{"compound": "iron palladium oxide (FePd9O10)", "space_group": "No. 10", "method": "r2SCAN+U", "E_f [eV per atom]": -0.73}
{"compound": "zirconium gallium carbide (Zr2GaC)", "space_group": "No. 194", "method": "G₀W₀@r2SCAN", "G0W0 electron lifetime at 2 eV [fs]": 8.7, "G0W0 electron inelastic mean free path at 2 eV [nm]": 5.2, "G0W0 electron inelastic mean free path at 5 eV [nm]": 0.8, "quasihole lifetime at 2 eV from one-shot GW [fs]": 6.4, "inelastic mean free path (IMFP) of 2 eV holes from G₀W₀ [nm]": 2.0}
{"compound": "chromium titanium oxide (Cr2TiO7)", "space_group": "No. 5", "method": "r2SCAN+U", "theoretical density [g/cm^3]": 3.15, "energy relative to the most stable decomposition products [meV/atom]": 139, "DOS at the Fermi level [per eV per atom]": 0.02}
{"compound": "yttrium bismuth telluride (Y3Bi2Te)", "space_group": "No. 71", "method": "r2SCAN+rVV10", "mean atomic volume [Å³/atom]": 30.5}
{"compound": "3R-niobium(IV) sulfide", "space_group": "No. 160", "method": "r2SCAN, from the Fermi surface", "mean intraband plasma frequency at the r2SCAN level [eV]": 2.87}
{"compound": "Ag2In2Te3S", "space_group": "No. 5", "system": "(11-1) face", "method": "r2SCAN+rVV10", "surface energy per unit area [J/m^2]": 0.41}
{"compound": "rhodium iridium selenide (RhIrSe3)", "space_group": "No. 148", "system": "no spin", "method": "r2SCAN+rVV10", "E_f [eV per atom]": -0.42}
{"compound": "GaSiO2N", "space_group": "No. 12", "method": "r2SCAN", "bulk modulus B [GPa]": 229}